Simulation summary

We ran HSE06 on Rb₃ScS₃ (C2/m) and found that its calculated electronic band gap is 3.6 eV.
When Pb2NiUS5 (Cmc21) is calculated with HSE06, the calculated electronic band gap is 0.9 eV.